Computed values

Q: What does harmonic transition-state theory on RPBE//rev-vdW-DF2 give for the reaction Ti(NH3)F4* → Ti(NH3)F3* + F* on N/Ti-terminated TiN(100) (remark: a lower minimum than the products' lies just after the saddle)?
A: The log10 of the reverse rate constant in s⁻¹ at 300 °C, per site at unit coverages is 7.6.

Task: estimate the transition-state theory on ωB97M-V//r2SCAN+rVV10 result for the reaction O-[C4H12NSi]* + HfCpCl3 → O-Hf(C5H5)Cl2* + [C4H12NSi]Cl (HfCpCl3 = trichloro(cyclopentadienyl)hafnium) at a full inhibitor layer of bis(dimethylamino)dimethylsilane (bound by SiMe2(NMe2)2 + H* → SiC4H12N* + C2H7N; 2.1 per nm²) on a-SiO2 (4.1 OH/nm²) (1.45 nm² surface unit cell, gas-phase pressure of 10 Pa) (remark: not checked against measurements; one patch of a glass that a learned potential made; the slab has a lower form; with estimated vibrations).
Answer: log10 of the net rate per site in s⁻¹ at 150 °C, ignoring competing reactions -17.5, log10 of the net rate per site in s⁻¹ at 250 °C, ignoring competing reactions -14.7 and log10 of the net rate per site in s⁻¹ at 350 °C, ignoring competing reactions -12.7

Task: estimate the optB88-vdW//rev-vdW-DF2 result for TaBr4 surface species on an Al3Ta(110) slab with aluminum termination (remark: the same calculation in rev-vdW-DF2 missed its lab check).
Answer: surface binding energy of the adsorbate, Eb (negative if bound) -3.37 eV and formation energy w.r.t. Ta(s) + HBr(g) + H2(g) -6.01 eV

Task: estimate the r2SCAN-D4/SMD//B3LYP-D4 result for the aqueous cleavage of the Si-Si bond of SiH(OSiH3)(SiH3)-SiH3 (a cluster model of silicon's native oxide) by water (3 further explicit waters, in pure water, associative path) (remark: this method missed its lab check; the change with temperature is unreliable).
Answer: log10(k_Eyring/s⁻¹) per bond at 80 °C in pure water -3.7 and log10(k_Eyring/s⁻¹) per bond at 160 °C in pure water -2.2

Q: What does DFT (r2SCAN) give for an O atom (bonded to 2 In and 2 Zn; 2.73 Å from the defect) at an O vacancy (charge +2; the missing O was bonded to 1 In, 1 Ga and 1 Zn; nearest metals Zn at 1.7 Å, In at 2.3 Å, Ga at 2.3 Å, Ga at 3.3 Å and Zn at 3.5 Å) in a-InGaZnO4 (low density, 4.75 g/cc) (remark: not checked against measurements; a learned potential made the glass; without the cell's charged background, about 0.2 eV higher per unit of positive charge; with the core hole its sign may differ)?
A: The initial-state oxygen 1s core-electron binding energy minus its mean value in the film without defects is 0.71 eV and the O 1s binding energy shift without final-state effects, relative to the same atom in the absence of the defect is 0.38 eV.

Q: What does r2SCAN+rVV10 give for a Br atom (bonded to Mg of the surface; accepting an H bond from O) of reacted HBr (split into Br (on Mg) and H (on O)) on clean MgO(100) (surface concentration Γ = 0.71 nm⁻²) (remark: other products may be lower)?
A: The d(Br–Mg_surf) is 2.68 Å, the H-to-acceptor distance in the hydrogen bond received from oxygen is 2.06 Å and the vertical distance above the highest heavy atom of the adsorbate-free surface is 2.7 Å.

Task: estimate the RPBE on rescaled r2SCAN geometries result for the O_i–O_i defect pair in Ru (P63/mmc, hexagonal) (96-site cell, pair separation 3.10 Å, no common host neighbours, 4 Ru neighbours per O) (remark: not checked against measurements; the interaction reaches far, so further shells and periodic images may matter).
Answer: Eb (positive if bound) 0.424 eV

Q: What does PBE0-D3(BJ)//ωB97X-D3(BJ) give for the gas-phase dissociative electron attachment e⁻ + GaCl(OH) → GaCl⁻ + OH (remark: not checked against measurements)?
A: The thermochemical threshold Eth(0 K) is 1.77 eV.

Q: What does transition-state theory on rev-vdW-DF2//r2SCAN+rVV10 give for the reaction MoCl5 → MoCl4* + Cl* at a full inhibitor layer of butylphosphonic acid (bound by BuPO3H2 + OH* → PC4H10O3* + H2O; 4.5 per nm²), less one molecule per cell, on hydroxylated monoclinic ZrO2(-111) facet bearing 4.5 bridging OH groups per square nanometer (1.33 nm² surface unit cell, gas-phase pressure of 10 Pa) (remark: not checked against measurements; a product has no bond to the surface, and might desorb; a surface atom is drawn up, over an unknown barrier; an unconfirmed saddle; the reference layer relaxed to a lower form; with estimated vibrations)?
A: The log10 of the net rate per site in s⁻¹ at 250 °C, ignoring competing reactions is -12.5, the log10 of the net rate per site in s⁻¹ at 400 °C, ignoring competing reactions is -9.8 and the log10 of the net rate per site in s⁻¹ at 550 °C, ignoring competing reactions is -8.1.

Task: estimate the RPBE//rev-vdW-DF2 result for CH3CH2CHC_ad → CH3CHCHC_ad + H_ad on the (010) facet of ScSi terminated by both Sc and Si (axis lengths c < a < b) (remark: the program warned about an electronic state).
Answer: Ea from the adsorbed reactant 0.86 eV

Q: What does CCSD(T)//ωB97X-D3(BJ) give for the homogeneous gas-phase silylation step PtCl2(CO)2 + Si2H6 → Pt(SiH3)Cl(CO)2 + SiH3Cl (remark: not checked against measurements; a far lower saddle may exist; its basis overbinds saddles with such heavy atoms, so the barrier is probably too low)?
A: The relative enthalpy ΔH of the singlet TS in step 2 of 2 at 298 K (separated reactants as zero) is 19.6 kJ mol⁻¹.

Task: estimate the DFT (PBEsol) result for W-doped m-Hf0.5Zr0.5O2 (space group P21/c), 6.25% W and 3.12% charge-compensating vacancies on the cation sites (unstressed, disorder represented by a single Zr15Hf14W2O64 quasirandom cell) (remark: not checked against measurements).
Answer: shortest pseudocubic lattice parameter 5.107 Å, intermediate pseudocubic lattice constant 5.171 Å and longest pseudocubic axis 5.282 Å